Formula, Space group, Method, Result, experimental value
MnP-type iridium monosilicide, -, PBEsol, density 13.07 g/cc; formation energy with respect to competing phases -36 meV per atom; density of states at the Fermi level 0.37 per eV per atom, "density 13.067 g/cm³ (MnP type, X-ray density)"
BiTe₂, #12, r2SCAN+rVV10, density 7.40 g/cc; formation energy with respect to competing phases 51 meV per atom; cohesive energy E_c 2.69 eV per atom, -
CuCd₂GaSe₂S₂, #8, r2SCAN+rVV10, density 5.23 g/cc; formation energy with respect to competing phases 124 meV per atom; cohesive energy E_c 3.27 eV per atom, -
TiNbSbO₆, #2, r²SCAN, density 5.37 g/cc; formation energy with respect to competing phases 7 meV per atom; cohesive energy E_c 6.05 eV per atom, -
LiPr4IrO8, Cmmm, r²SCAN, density 7.38 g/cc; formation energy with respect to competing phases 20 meV per atom, -
Ag₂CuGaO₄, #10, r2SCAN+U, density 7.24 g/cc; formation energy with respect to competing phases 10 meV per atom, -
tetragonal Sr₂CoOsO₆, -, r²SCAN, density 7.14 g/cc; formation energy with respect to competing phases -24 meV per atom; cohesive energy E_c 5.43 eV per atom; density of states at the Fermi level 0.20 per eV per atom, -
In₂Se (indium(I) selenide), #164, r2SCAN+rVV10, density 6.39 g/cc; formation energy with respect to competing phases 47 meV per atom; cohesive energy E_c 3.04 eV per atom; density of states at the Fermi level 0.29 per eV per atom, In2Se (phase not stated): density 6.17 g/cm³
inverse perovskite Yb₃PbO, -, r²SCAN, density 11.22 g/cc; formation energy with respect to competing phases -57 meV per atom; cohesive energy E_c 4.06 eV per atom; density of states at the Fermi level 0.29 per eV per atom, -
Ca₃Mg₂Ni₁₃, #166, r2SCAN+rVV10, density 6.32 g/cc; formation energy with respect to competing phases 19 meV per atom; cohesive energy E_c 4.22 eV per atom; density of states at the Fermi level 0.71 per eV per atom, -
SrPd₆P₂, #205, r²SCAN, density 8.52 g/cc; formation energy with respect to competing phases -34 meV per atom; cohesive energy E_c 4.42 eV per atom; density of states at the Fermi level 0.37 per eV per atom, -
perovskite yttrium scandate, -, r²SCAN, density 4.93 g/cc; formation energy with respect to competing phases 15 meV per atom; cohesive energy E_c 7.19 eV per atom, "density 4.931 g/cm³ (perovskite, from unit-cell volume)"